Simulation summary

DFT-r2SCAN gives interstitial O near the interface of ZrO2/SiO2 on Si(001) (1.5 Å into the amorphous SiO2 from interface 3, the second interface of SiO2 with ZrO2, bonded to 1 O + 1 Si at charge 0, bonded to 2 Si at charge -2) (remark: one site in one model; one charge is only metastable; not converged with the cell's size; the same calculation in HSE06 missed its lab check) a transition level above valence band of Si (0/-1) of -0.77 eV, a transition level above valence band of Si (0/-2) of -1.11 eV and a transition level above valence band of Si (-1/-2) of -1.44 eV.
HSE06 ΔSCF predicts that an O atom (bonded to 3 Al at 1.80 to 1.86 Å; 4.1 Å from the defect's centre; 2.8 Å into the amorphous Al2O3 from the interface) at interstitial H (charge -1; 0.1 Å into the amorphous HfO2 from the interface) in a stack of a-HfO₂/a-Al₂O₃ stack (remark: atoms' shifts narrowly missed their lab check; one small model of the interface; includes a wider rearrangement of the stack) has a core-level O 1s binding-energy shift (relative to the mean line inside the amorphous Al2O3 without the defect) of -0.32 eV.
DFT-HSE06 predicts that iron replacing indium in indium(III) phosphide (most stable configuration of each charge state) has a relaxation volume (charge 0) of -12.0 Å³, a slope of the formation energy with tensile biaxial strain in the (001) plane (charge 0) of 48 meV/% and a slope of the formation energy with tensile strain under uniaxial stress along [110] (charge 0) of 24 meV/%.
DFT-PBEsol predicts that the band of the Ru-C stretch of CH bonded to two C and Ru (mixed with the skeletal bend at C bonded to three C and Ru; skeletal bend at CH bonded to two C and Ru; 5 modes per cell) at the reacting site after the step Ru(EtCp)2 → C14H17Ru* + H* (Ru(EtCp)2 dissociates at a C-H bond of an ethyl's CH3) on Ir(111) + 1/4 ML O (fcc hollows, 2×2) (simulation cell of 1.0 nm²) (remark: such values missed their lab check in r2SCAN+rVV10; the product may have lower forms) has a harmonic wavenumber (intensity-weighted mean) of 405 cm-1.
r2SCAN+rVV10//rev-vdW-DF2 predicts that the reaction Ru(CH2CHCH2)2(cod)(g) + 3 HCHO(g) → Ru(s) + 7 C2H2(g) + 3 CO(g) + 7 H2(g) (cod: 1,5-cyclooctadiene) (remark: this method missed its lab check, putting depositions too far uphill) has an electronic reaction energy of 19.51 eV, a reaction free energy with each gas at 1 bar (200 °C) of 8.07 eV, a reaction free energy with each gas at 1 bar (300 °C) of 6.11 eV and a reaction free energy with each gas at 1 bar (400 °C) of 4.12 eV.
DFT-r2SCAN predicts that layered hexagonal (held flat) AlN with Mg on 25% of the cation sites and Hf on 25% of the cation sites, with the dopants filling adjacent basal planes in turn (unstrained Al₂₄Mg₁₂Hf₁₂N₄₈ supercell) (remark: not checked against measurements) has a lattice constant a of 3.541 Å and a lattice constant c of 4.251 Å.
DFT-PBEsol gives the band of the O-H stretch of hydrogen-bonded OH bonded to Hf and In (one mode per cell) at the reacting site before the step O-HfCl3* + H2O → O-HfCl2(OH)* + HCl (earlier: HfCl4 binds at O-H and loses Cl as HCl) on amorphous InGaZnO₄ surface model (OH coverage = 6.9 nm⁻²) (simulation cell of 1.2 nm²) (remark: not checked against measurements; one small patch, and a learned potential made the glass; other bonds also changed, which the equation doesn't show; rough, from few k-points) an infrared intensity (per cell, summed over both in-plane directions) of 1600 km/mol.
r2SCAN on HSE06 geometries gives fluorine replacing oxygen neighboring fluorine replacing oxygen in rutile titania in P4₂/mnm, No. 136 (charge 0, spin 1, about C2 symmetry, nucleus: Ti with 6 O at 1.91 to 2.00 Å, 3.56 Å from the atom with the most spin, mean of 2 alike) (remark: hardly checked against measurements for such a metal; much of the isotropic part may be the PAW potential's error; the orbital term is left out, and may be large; in a test radical the isotropic part was over 25% off the all-electron value) an isotropic ⁴⁷Ti hyperfine coupling a of -0.97 MHz.
r2SCAN with half a core hole gives an O atom (neighbours Zn at 1.94 Å (which has 4 O), Zn at 1.95 Å (4 O), Zn at 2.02 Å (4 O), In at 2.23 Å (6 O); 3.99 Å from the defect) at an O vacancy (charge 0; the missing O was bonded to 2 In and 2 Zn; nearest metals In at 1.2 Å, Zn at 2.0 Å, In at 2.5 Å, Zn at 2.7 Å and Zn at 3.6 Å) in amorphous In-Zn oxide (In:Zn = 1:5) (remark: such values missed their lab check; a learned potential made the glass) a shift of the onset of the O K-edge absorption (relative to the same atom without the defect) of -0.12 eV and a shift of the centroid of the O K-edge absorption (relative to the same atom without the defect) of 0.26 eV.
HSE06 on r2SCAN+rVV10 geometries predicts that wurtzite AlN with 16.7% Ca and 16.7% Si on the cation sublattice (film orientation (0001), 0% biaxial strain, single quasi-random Al₃₂Ca₈Si₈N₄₈ supercell, lowest unconstrained path located for switching 48 formula units) (remark: not checked against measurements) has a switching barrier of 64.4 meV per formula unit.
LAK on r2SCAN geometries predicts that an O atom (bonded to 2 Ga and 2 Zn at 1.85 to 2.27 Å) in amorphous gallium-zinc oxide (2:1 Ga:Zn) (no defects, quench #5) (remark: such values missed their lab check; a learned potential made the glass) has a quadrupole coupling C_Q of ¹⁷O of -3.18 MHz.
r2SCAN on HSE06 geometries predicts that Ga on Zr's site next to Nb on Zr's site in monoclinic ZrO2 in P21/c (charge +1, spin 1/2, about C1 symmetry, nucleus: Zr with 7 O at 2.04 to 2.27 Å, 2.27 Å from the atom with the most spin) (remark: a lower, rearranged state exists; the isotropic part lacks core polarization; in a test radical the isotropic part was over 25% off the all-electron value) has an axial ⁹¹Zr hyperfine coupling b (A∥ = a + 2b) of 0.64 MHz.
optB88-vdW//rev-vdW-DF2 gives the reaction Pt(CH3)2(cod)* → Pt(CH3)(cod)* + CH3* on Pt(111) (cod: 1,5-cyclooctadiene) (remark: the same calculation in rev-vdW-DF2 missed its lab check; it probably has a faster way to split) an activation barrier from the adsorbed reactant of 0.64 eV and an energy of the transition state relative to the gas-phase reactant of -1.55 eV.
HISS predicts that Mg on In's site next to a vacancy of In in bixbyite In2O3 in Ia-3 (on the In site with 6 O neighbours at a mean 2.18 Å and the In site with 6 O neighbours at a mean 2.19 Å, net spin 0 μB at charge -2 and 1 μB at charge -3, in a metastable form at charge -2) (remark: one charge is never the lowest (negative U); a lower electronic state was found; the pair isn't bound at some charges; one vibration describes it poorly; such values missed their lab check) has a Huang Rhys factor (charge -2, from the geometry of charge -3) of 56, an effective phonon energy (charge -2, along the -2/-3 configuration coordinate) of 60 meV and an effective phonon energy (charge -3, along the -2/-3 configuration coordinate) of 35 meV.
r2SCAN ΔSCF on r2SCAN+rVV10 geometries gives a surface Hf atom (bonded to 7 O and F; 5.5 Å below the adsorbate-free surface's top heavy atom) beside intact adsorbed NMe3 on fluorinated m-HfO₂(1̄11) slab with 18.3 F atoms per nm² of surface (surface concentration Γ = 0.76 nm⁻²) (remark: its lab check passed, but had no case like this; the surface is metastable, as it has a lower form; its calibration, in a metal, may not carry over; a bond of the surface opens; less sure for a transition metal in a compound) a core-level Hf 4f7/2 binding energy (from the vacuum level of the adsorbate-free surface, calibrated to one measured line) of 23.91 eV.
r2SCAN on HSE06 geometries predicts that titanium replacing magnesium neighboring sodium replacing magnesium in magnesia (charge -1, spin 1, approx. C2v) has a net spin on all the Mg atoms of 0.06 electrons, a net spin on all the Na atoms of 0.00 electrons, a net spin on all the O atoms of 0.27 electrons and a net spin on all the Ti atoms of 1.67 electrons.
Measurements on CdTe (F-43m) find a defect level below the conduction band of 14 meV, or 0.014 eV (for In, shallow donor) and a defect level below the conduction band of 14 meV (for In, donor, Cd site). r2SCAN+rVV10 with HSE06 band edges + a hydrogenic model with r2SCAN's band mass gives indium replacing cadmium in cadmium telluride (remark: spin-orbit coupling matters here, and is left out; this method missed its lab check) a transition level above valence band (+1/0) of 1.56 eV and a transition level below conduction band (+1/0) of 0.01 eV.
harmonic transition-state theory on optB88-vdW//rev-vdW-DF2 predicts that the reaction CH3NH* → CH3N* + H* on Al/Cu-terminated η2-CuAl(001) (axes b < c < a) (remark: the same calculation in rev-vdW-DF2 missed its lab check on barriers) has a log10 of the forward rate constant in s⁻¹ (200 °C) of 0.1, a log10 of the forward rate constant in s⁻¹ (300 °C) of 2.5, a log10 of the forward rate constant in s⁻¹ (400 °C) of 4.2 and a log10 of the backward rate constant in s⁻¹ (300 °C, per site at unit coverages) of 5.4.
r2SCAN+rVV10 predicts that selenium-substituted Zn₀.₆₇Mg₀.₃₃O in the layered hexagonal structure held planar, with 2.08% of anion sites occupied by Se (zero stress, one Zn₃₂Mg₁₆O₄₇Se special quasirandom structure (SQS)) (remark: the same calculation in HSE06 missed its lab check) has a computed band gap (counting any defect levels) of 1.82 eV.
PBEsol on HSE06 geometries gives interstitial Co in alpha-Al2O3 in R-3c (charge +2, spin 3/2, about Ci symmetry, nucleus: Al with 6 O at 1.83 to 2.03 Å, 3.7 Å from the atom with the most spin, mean of 2 alike) a quadrupole coupling eQVzz/h of ²⁷Al of 2.57 MHz and a net spin on the atom (in its Voronoi cell) of 0.003 electrons.
r2SCAN+rVV10 gives a lone B ad-atom on W(100) (remark: this method missed its lab check on barriers; the slab's magnetism may be an artefact) a hopping diffusion barrier in the easiest direction of 2.223 eV and a hopping diffusion barrier in the second easiest direction of 2.256 eV.
r2SCAN + defect scattering theory predicts that an added Cl atom in PtAl2 in Fm-3m (having taken the site of one Pt, which it pushed off) (remark: not checked against measurements; less reliable, as a host atom has left its site) has a residual resistivity in the dilute limit of 17.6 μΩ cm per at.%.
DFT-r2SCAN predicts that boron trapped by the tantalum vacancy in trigonal tantalum hemicarbide in P3̄m1, No. 164 (boron with 1 C and 4 Ta in its coordination shell) has a Bader charge of B of -0.85 e and a Bader volume of B of 12.7 Å³.
r2SCAN+rVV10 predicts that initially bare Pd(111), after adsorbing 7.6 Br per nm² (0.79 nm² cell) (remark: a rebuilt layer, which a real surface needn't reach; from a provisional projection; its electronic state is in doubt; r2SCAN+rVV10's magnetism here may be an artefact) has a mean Br-Pd ICOHP (added Br bonded to 3 Pd) of -1.43 eV and a mean Br-Pd bond order ICOBI (added Br bonded to 3 Pd) of 0.24.